{"formula": "NbMnFeAl (110)", "sg": "F-43m", "case": "4.2 Å film", "xc": "HISS", "net magnetic moment μ [Bohr magnetons per atom]": 1.19}
{"formula": "Sc4Si3Ge", "sg": "Cm", "xc": "r2SCAN", "E_f [eV atom⁻¹]": -0.88}
{"formula": "KNaGdTaO5", "sg": "P4/nmm", "xc": "r2SCAN", "E_f [eV atom⁻¹]": -2.97}
{"formula": "ScVO3", "sg": "R3c", "xc": "PBEsol", "net magnetic moment μ [Bohr magnetons per atom]": 0.40}